DFT results

With PBEsol, we obtain for a neutral phosphorus interstitial in CuP2 (P21/c, No. 14) (24-atom supercell) a largest shift of a host atom of 1.307 Å.

With r2SCAN, we obtain for neutral interstitial hydrogen in Ta4CoP (P4/mcc, No. 124) (24-atom supercell) a largest shift of a host atom of 0.075 Å.

With r2SCAN, we obtain for neutral interstitial hydrogen in TiPd4Au3 (I4/mmm, No. 139) (32-atom supercell) a largest shift of a host atom of 0.105 Å.

Calculations on neutral interstitial carbon in Pd4Cu3Ga (I4/mmm, No. 139) (32-atom supercell) with r2SCAN yield a largest shift of a host atom of 0.305 Å.